Calculated properties

At the r2SCAN with half a core hole level, an O atom (of a hydroxyl; neighbours Ga at 2.00 Å (which has 5 O), In at 2.19 Å (5 O), In at 2.40 Å (6 O); H at 0.986 Å; 0.99 Å from the defect) at interstitial H (charge +1; as a hydroxyl; nearest metals Ga at 2.5 Å, In at 2.6 Å, Ga at 2.6 Å, In at 2.7 Å and In at 2.9 Å) in amorphous InGaO_x (In/Ga = 1/2) (broadening = 1 eV, energy calibrated to expt. ZnO peak) (remark: not checked against measurements; a learned potential made the glass) shows an O K-edge σ_abs at peak 1 of 2 of 0.63 Mb and an O K-edge XAS peak cross-section (peak 2 of 2) of 1.31 Mb.
According to r2SCAN with a full core hole, an O atom (neighbours Ga at 1.87 Å (which has 4 O), Zn at 1.97 Å (4 O), Zn at 2.05 Å (4 O), Zn at 2.07 Å (4 O)) in amorphous Ga-Zn oxide (Ga:Zn = 1:1) (defect-free, quenched sample 7, 1 eV broadening, energy scale calibrated to ZnO's measured peak) (remark: not checked against measurements; a learned potential made the glass) has an absorption cross-section at the only O K-edge peak of 1.27 Mb.
At the r2SCAN with a full core hole level, an O atom (neighbours In at 2.02 Å (which has 5 O), In at 2.09 Å (5 O), In at 2.10 Å (3 O); 2.88 Å from the defect) at an O vacancy (charge 0; the missing O was bonded to 1 In and 2 Zn; nearest metals In at 1.7 Å, Zn at 1.7 Å, Zn at 2.6 Å, In at 3.5 Å and In at 3.6 Å) in amorphous InZnO_x (In/Zn = 5/1) (broadening = 1 eV, energy calibrated to expt. ZnO peak) (remark: not checked against measurements; a learned potential made the glass) shows an O K-edge σ_abs at peak 1 of 4 of 0.96 Mb, an O K-edge XAS peak cross-section (peak 2 of 4) of 0.66 Mb, an O K-edge NEXAFS cross section at the 3rd of 4 maxima of 0.56 Mb and an oxygen K-edge X-ray absorption cross section at peak 4 of 4 of 0.42 Mb.
At the r2SCAN with a full core hole level, an O atom (neighbours Ga at 1.86 Å (which has 4 O), In at 2.12 Å (6 O), In at 2.30 Å (6 O), Zn at 2.39 Å (5 O)) in non-crystalline In–Ga–Zn oxide with [In]:[Ga]:[Zn] = 2:3:1 (defect-free quenched configuration #4, spectral broadening 1 eV, measured ZnO peak used as the energy calibration standard) (remark: not checked against measurements; a learned potential made the glass) shows an O K-edge σ_abs at peak 1 of 4 of 0.93 Mb, an O K-edge XAS peak cross-section (peak 2 of 4) of 0.87 Mb, an O K-edge NEXAFS cross section at the 3rd of 4 maxima of 0.95 Mb and an oxygen K-edge X-ray absorption cross section at peak 4 of 4 of 0.35 Mb.
At the LAK with a full core hole on r2SCAN geometries level, an O atom (neighbours Ga at 1.84 Å (which has 4 O), Ga at 1.88 Å (5 O), Zn at 1.97 Å (4 O)) in amorphous GaZnO_x (Ga/Zn = 2/1) (defect-free quenched configuration #2, spectral broadening 1 eV, measured ZnO peak used as the energy calibration standard) (remark: not checked against measurements; a learned potential made the glass) shows an absorption cross-section at the only O K-edge peak of 1.04 Mb.
According to r2SCAN with a full core hole, an O atom (neighbours Ga at 1.85 Å (which has 5 O), Ga at 1.87 Å (4 O), Ga at 1.98 Å (5 O)) in amorphous InGaO_x (In/Ga = 1/5) (defect-free quenched configuration #5, spectral broadening 1 eV, measured ZnO peak used as the energy calibration standard) (remark: not checked against measurements; a learned potential made the glass) has an O K-edge σ_abs at peak 1 of 2 of 1.01 Mb and an O K-edge XAS peak cross-section (peak 2 of 2) of 0.76 Mb.
According to r2SCAN with half a core hole, an O atom (neighbours In at 2.17 Å (which has 5 O), In at 2.18 Å (6 O), In at 2.25 Å (6 O), In at 2.31 Å (7 O)) in amorphous In2O3 (defect-free quenched configuration #6, spectral broadening 1 eV, measured ZnO peak used as the energy calibration standard) (remark: not checked against measurements; a learned potential made the glass) has an O K-edge σ_abs at peak 1 of 3 of 1.26 Mb, an O K-edge XAS peak cross-section (peak 2 of 3) of 0.98 Mb and an O K-edge NEXAFS cross section at the 3rd of 3 maxima of 0.45 Mb.
According to r2SCAN with half a core hole, an O atom (neighbours Zn at 1.89 Å (which has 3 O), Zn at 1.99 Å (5 O), Zn at 2.00 Å (4 O), In at 2.23 Å (5 O)) in non-crystalline In–Ga–Zn oxide with [In]:[Ga]:[Zn] = 1:3:6 (defect-free quenched configuration #5, spectral broadening 1 eV, measured ZnO peak used as the energy calibration standard) (remark: not checked against measurements; a learned potential made the glass) has an O K-edge σ_abs at peak 1 of 3 of 0.73 Mb, an O K-edge XAS peak cross-section (peak 2 of 3) of 1.00 Mb and an O K-edge NEXAFS cross section at the 3rd of 3 maxima of 1.04 Mb.
At the LAK with a full core hole on r2SCAN geometries level, an O atom (neighbours Ga at 1.83 Å (which has 4 O), Zn at 1.97 Å (4 O), In at 2.08 Å (4 O)) in non-crystalline In–Ga–Zn oxide with [In]:[Ga]:[Zn] = 1:3:2 (defect-free quenched configuration #7, spectral broadening 1 eV, measured ZnO peak used as the energy calibration standard) (remark: not checked against measurements; a learned potential made the glass) shows an O K-edge σ_abs at peak 1 of 3 of 0.82 Mb, an O K-edge XAS peak cross-section (peak 2 of 3) of 1.15 Mb and an O K-edge NEXAFS cross section at the 3rd of 3 maxima of 0.38 Mb.
According to LAK with a full core hole on r2SCAN geometries, an O atom (neighbours Ga at 1.88 Å (which has 4 O), In at 2.08 Å (5 O), Zn at 2.16 Å (4 O), In at 2.28 Å (6 O); 2.06 Å from the defect) at an O vacancy (charge +2; the missing O was bonded to 1 In, 1 Ga and 1 Zn; nearest metals Zn at 1.8 Å, Ga at 2.0 Å, In at 2.6 Å, In at 3.3 Å and In at 3.4 Å) in amorphous In-Ga-Zn oxide (In:Ga:Zn = 3:1:2) (1 eV broadening, energy scale calibrated to ZnO's measured peak) (remark: not checked against measurements; a learned potential made the glass; the structure isn't a minimum in HSE06) has an O K-edge σ_abs at peak 1 of 3 of 1.02 Mb, an O K-edge XAS peak cross-section (peak 2 of 3) of 0.64 Mb and an O K-edge NEXAFS cross section at the 3rd of 3 maxima of 0.76 Mb.
According to LAK with a full core hole on r2SCAN geometries, an O atom (neighbours Zn at 1.96 Å (which has 4 O), Zn at 2.05 Å (4 O), In at 2.22 Å (6 O), In at 2.24 Å (5 O)) in amorphous InZnO_x (In/Zn = 1/2) (defect-free quenched configuration #1, spectral broadening 1 eV, measured ZnO peak used as the energy calibration standard) (remark: not checked against measurements; a learned potential made the glass) has an O K-edge σ_abs at peak 1 of 2 of 0.80 Mb and an O K-edge XAS peak cross-section (peak 2 of 2) of 0.85 Mb.
At the r2SCAN with half a core hole level, an O atom (neighbours Ga at 1.77 Å (which has 4 O), In at 2.01 Å (5 O)) in a-InGaZnO4 model prepared by cooling at 3 K/ps (defect-free quenched configuration #7, spectral broadening 1 eV, measured ZnO peak used as the energy calibration standard) (remark: not checked against measurements; a learned potential made the glass) shows an O K-edge σ_abs at peak 1 of 2 of 0.97 Mb and an O K-edge XAS peak cross-section (peak 2 of 2) of 0.78 Mb.
At the r2SCAN with half a core hole level, an O atom (neighbours Ga at 1.84 Å (which has 4 O), Zn at 1.90 Å (4 O), Zn at 1.98 Å (4 O)) in amorphous GaZnO_x (Ga/Zn = 1/5) (defect-free quenched configuration #2, spectral broadening 1 eV, measured ZnO peak used as the energy calibration standard) (remark: not checked against measurements; a learned potential made the glass) shows an absorption cross-section at the only O K-edge peak of 1.36 Mb.
At the r2SCAN with half a core hole level, an O atom (neighbours Ga at 1.84 Å (which has 4 O), Ga at 1.88 Å (4 O), Zn at 1.95 Å (4 O)) in non-crystalline In–Ga–Zn oxide with [In]:[Ga]:[Zn] = 1:1:2 (defect-free quenched configuration #7, spectral broadening 1 eV, measured ZnO peak used as the energy calibration standard) (remark: not checked against measurements; a learned potential made the glass) shows an O K-edge σ_abs at peak 1 of 3 of 1.08 Mb, an O K-edge XAS peak cross-section (peak 2 of 3) of 1.21 Mb and an O K-edge NEXAFS cross section at the 3rd of 3 maxima of 0.75 Mb.
According to r2SCAN with half a core hole, an O atom (of a hydroxyl; neighbours Ga at 1.87 Å (which has 4 O), Ga at 1.88 Å (4 O); H at 1.014 Å; 1.01 Å from the defect) at interstitial H (charge +1; as a hydroxyl; nearest metals Ga at 2.3 Å, Ga at 2.4 Å, Ga at 2.7 Å, Ga at 2.8 Å and In at 2.9 Å) in amorphous InGaO_x (In/Ga = 1/1) (broadening = 1 eV, energy calibrated to expt. ZnO peak) (remark: not checked against measurements; a learned potential made the glass) has an O K-edge σ_abs at peak 1 of 2 of 1.47 Mb and an O K-edge XAS peak cross-section (peak 2 of 2) of 1.39 Mb.
At the r2SCAN with half a core hole level, an O atom (neighbours Zn at 1.96 Å (which has 4 O), Zn at 1.99 Å (4 O), In at 2.12 Å (5 O), Zn at 2.19 Å (5 O)) in amorphous InZnO_x (In/Zn = 1/5) (quenched configuration 1, free of defects, after an energy-lowering rearrangement, broadening width 1 eV, measured ZnO peak used as the energy calibration standard) (remark: not checked against measurements; a learned potential made the glass) shows an O K-edge σ_abs at peak 1 of 3 of 1.05 Mb, an O K-edge XAS peak cross-section (peak 2 of 3) of 1.11 Mb and an O K-edge NEXAFS cross section at the 3rd of 3 maxima of 0.44 Mb.